Simulation summary

- Ba3SnI8 (space group C222): r²SCAN+rVV10 Bader partial charge averaged over Ba sites 1.50 e, Bader partial charge averaged over Sn sites 0.98 e, Bader partial charge averaged over I sites -0.69 e
- Sr2MgCu4Sn3 (space group P-4m2): r²SCAN Bader partial charge averaged over Sr sites 1.37 e, Bader partial charge averaged over Mg sites 1.42 e, Bader partial charge averaged over Cu sites -0.66 e, Bader partial charge averaged over Sn sites -0.52 e
- NbCoRuZn (space group F-43m): r²SCAN Bader partial charge averaged over Nb sites 1.21 e, Bader partial charge averaged over Co sites -0.39 e, Bader partial charge averaged over Ru sites -0.96 e, Bader partial charge averaged over Zn sites 0.14 e
- Mg3Zn3Ga8 (space group Immm): r²SCAN Bader partial charge averaged over Mg sites 1.56 e, Bader partial charge averaged over Zn sites -0.19 e, Bader partial charge averaged over Ga sites -0.51 e
- calcium carbonate (space group P321): r²SCAN Bader partial charge averaged over Ca sites 1.67 e, Bader partial charge averaged over C sites 2.37 e, Bader partial charge averaged over O sites -1.35 e
- La3Ru3Ga (space group Cmcm): r²SCAN Bader partial charge averaged over La sites 1.22 e, Bader partial charge averaged over Ru sites -1.17 e, Bader partial charge averaged over Ga sites -0.13 e
- Ag2TaF8 (space group C2/m): r²SCAN+rVV10 Bader partial charge averaged over Ag sites 1.09 e, Bader partial charge averaged over Ta sites 3.29 e, Bader partial charge averaged over F sites -0.68 e
- Cu2PtAl (space group F-43m): r²SCAN Bader partial charge averaged over Cu sites -0.01 e, Bader partial charge averaged over Pt sites -1.98 e, Bader partial charge averaged over Al sites 2.00 e
- Mg2CuAu9 (space group P4/mmm): r²SCAN Bader partial charge averaged over Mg sites 1.65 e, Bader partial charge averaged over Cu sites 0.40 e, Bader partial charge averaged over Au sites -0.41 e
- Hf2Pt2GaSb (space group I-42d): r²SCAN Bader partial charge averaged over Hf sites 1.83 e, Bader partial charge averaged over Pt sites -1.90 e, Bader partial charge averaged over Ga sites 0.20 e, Bader partial charge averaged over Sb sites -0.07 e
- Au4InGeSb2 (space group Fmmm): r²SCAN Bader partial charge averaged over Au sites -0.60 e, Bader partial charge averaged over In sites 0.78 e, Bader partial charge averaged over Ge sites 0.47 e, Bader partial charge averaged over Sb sites 0.58 e
- Hf2Pt9Bi (space group P4/mmm): r²SCAN Bader partial charge averaged over Hf sites 2.02 e, Bader partial charge averaged over Pt sites -0.55 e, Bader partial charge averaged over Bi sites 0.93 e
- Rb3LiPu2O6 (space group C2/m): r²SCAN+U Bader partial charge averaged over Rb sites 0.82 e, Bader partial charge averaged over Li sites 0.91 e, Bader partial charge averaged over Pu sites 2.36 e, Bader partial charge averaged over O sites -1.35 e
- ZrNiSi (space group P21/m): r²SCAN Bader partial charge averaged over Zr sites 1.55 e, Bader partial charge averaged over Ni sites -0.61 e, Bader partial charge averaged over Si sites -0.94 e
- dithallium tritelluride (space group Cc): r²SCAN+rVV10 Bader partial charge averaged over Tl sites 0.46 e, Bader partial charge averaged over Te sites -0.30 e
- BiInMoO6 (space group P-31c): r²SCAN Bader partial charge averaged over Bi sites 2.10 e, Bader partial charge averaged over In sites 2.01 e, Bader partial charge averaged over Mo sites 2.87 e, Bader partial charge averaged over O sites -1.16 e
- Cs6TiS4 (space group P63mc): r²SCAN+rVV10 Bader partial charge averaged over Cs sites 0.70 e, Bader partial charge averaged over Ti sites 1.62 e, Bader partial charge averaged over S sites -1.39 e
- VRhGa2 (space group Fm-3m): r²SCAN Bader partial charge averaged over V sites 0.87 e, Bader partial charge averaged over Rh sites -1.08 e, Bader partial charge averaged over Ga sites 0.10 e
- Sc5Pd4Ge6 (space group Immm): r²SCAN Bader partial charge averaged over Sc sites 1.58 e, Bader partial charge averaged over Pd sites -0.80 e, Bader partial charge averaged over Ge sites -0.78 e
- Y3Mg3PdCu2 (space group P-62m): r²SCAN Bader partial charge averaged over Y sites 1.51 e, Bader partial charge averaged over Mg sites 1.28 e, Bader partial charge averaged over Pd sites -3.40 e, Bader partial charge averaged over Cu sites -2.49 e
- NiRhCu2 (space group C2/m): r²SCAN Bader partial charge averaged over Ni sites 0.05 e, Bader partial charge averaged over Rh sites -0.30 e, Bader partial charge averaged over Cu sites 0.12 e
- RbNaTa2O6 (space group P4/mmm): r²SCAN Bader partial charge averaged over Rb sites 0.82 e, Bader partial charge averaged over Na sites 0.91 e, Bader partial charge averaged over Ta sites 3.04 e, Bader partial charge averaged over O sites -1.30 e
- niobium oxytrifluoride (space group Aem2): r²SCAN+rVV10 Bader partial charge averaged over Nb sites 3.06 e, Bader partial charge averaged over O sites -1.06 e, Bader partial charge averaged over F sites -0.67 e
- NbWPd6 (space group Pmm2): r²SCAN Bader partial charge averaged over Nb sites 1.52 e, Bader partial charge averaged over W sites 1.10 e, Bader partial charge averaged over Pd sites -0.44 e